Computed values

Q: What does PBEsol give for the (11-23) corundum-type Ti2O3 surface?
A: The γ_surf is 1.51 J/m².

Task: estimate the r2SCAN result for the (010) β-YF3-type SmF3 surface.
Answer: γ_surf 0.69 J/m²